zinc blende gallium arsenide, missing Ga atom, charge 0, spin 3/2, about C3v symmetry, nucleus: As with 3 Ga at 2.46 Å, with the most spin / r2SCAN on HSE06 geometries (remark: rough, as it's sensitive to the k-mesh) / quadrupole coupling constant e²qQ/h of ⁷⁵As: 102 MHz
corundum (aluminum oxide), As at the O position, charge 0, spin 1/2, about C2 symmetry, nucleus: As with 4 Al at 2.15 to 2.28 Å, part of the defect and with the most spin / DD-PBE0 on HSE06 geometries / quadrupole coupling constant e²qQ/h of ⁷⁵As: 357 MHz / net spin within the atom's Voronoi cell: 0.603 electrons
α-quartz silica, As at the Si position next to H at an interstitial site, charge -1, spin 1/2, about C1 symmetry, nucleus: As with 3 O at 1.87 to 1.98 Å, part of the defect and with the most spin / PBEsol on HSE06 geometries (remark: this charge is never the stable one) / quadrupole coupling constant e²qQ/h of ⁷⁵As: -249 MHz / net spin within the atom's Voronoi cell: 0.645 electrons
wurtzite ZnO [P63mc], As on Zn's site, charge +2, spin 1/2, about C3v symmetry, nucleus: As with 4 O at 1.79 to 1.86 Å, part of the defect and with the most spin / DD-PBE0 on HSE06 geometries (remark: this charge is never the stable one) / quadrupole coupling constant e²qQ/h of ⁷⁵As: -19.8 MHz / net spin within the atom's Voronoi cell: 0.215 electrons
silicon-I, As-vacancy complex, charge 0, spin 1/2, about Cs symmetry, nucleus: As with 3 Si at 2.40 to 2.41 Å, part of the defect, 3.75 Å from the atom with the most spin / DD-PBE0 on HSE06 geometries / quadrupole coupling constant e²qQ/h of ⁷⁵As: -85.2 MHz / net spin within the atom's Voronoi cell: 0.013 electrons
monoclinic HfO2 [P21/c], As on Hf's site, charge -2, spin 1/2, about C1 symmetry, nucleus: As with 2 O at 1.85 to 1.86 Å, part of the defect and with the most spin / PBEsol on HSE06 geometries (remark: this charge is never the stable one) / quadrupole coupling constant e²qQ/h of ⁷⁵As: -228 MHz / net spin within the atom's Voronoi cell: 0.542 electrons
monoclinic zirconium dioxide, As at the Zr position, charge 0, spin 1/2, about C1 symmetry, nucleus: As with 4 O at 1.78 to 2.15 Å, part of the defect and with the most spin / DD-PBE0 on HSE06 geometries (remark: this charge is never the stable one) / quadrupole coupling constant e²qQ/h of ⁷⁵As: -80.8 MHz / net spin within the atom's Voronoi cell: 0.346 electrons